1. WCuRa2O6 (I4/mmm, no. 139): r2SCAN+U average copper spin moment with its induced spin polarisation included 1 Bohr magnetons
2. UPaMgO6 (P-31c, no. 163): r²SCAN magnitude of the U spin magnetic moment with spin-orbit coupling 0.83 Bohr magnetons, total spin mag. moment incl. SO coupling 0.94 μB per formula unit
3. ZrPt2Zn2 (P21/m): r²SCAN CIELAB lightness 75, a* coordinate in CIELAB color space 2, CIE 1976 b* coordinate 1, C* (CIELAB color) 2
4. C16H12CoN6S2 (C2/c): HSE06 calculated Eg^dir 3.33 eV
5. Ga2CuAgTe2Se2 (C2, no. 5): r2SCAN+rVV10 valence-band separation Ev1 − Ev2 0.01 eV
6. PtIrMg4Ge2 (P-6m2, no. 187), recoil-free γ-ray resonance absorption by iridium-193: r²SCAN Ir isomer shift relative to Ir metal 0.25 mm/s
7. Hf6ZrAl (Amm2): r²SCAN ε2 at 0.5 eV excluding the intraband (Drude) term 86, ε2 at 0.75 eV excluding the intraband (Drude) term 70, ε2 at 1 eV excluding the intraband (Drude) term 51, ε2 at 1.25 eV excluding the intraband (Drude) term 36, ε2 at 1.5 eV excluding the intraband (Drude) term 29, ε2 at 2 eV excluding the intraband (Drude) term 23
8. UCs3Cl7 (Cm, no. 8): r2SCAN+U shifted to the HSE06 gap photon energy hν at the 1 per micron onset of direct absorption 3.95 eV, calculated absorption threshold measured from the band-gap energy 0.72 eV, photon energy hν at the 10 per micron onset of direct absorption 5.34 eV, direct contribution to the absorption coefficient at 589 nm 0.00 per μm, maximum theoretical PV efficiency for a 0.5-micrometer-thick absorber (direct absorption only) 0.4 %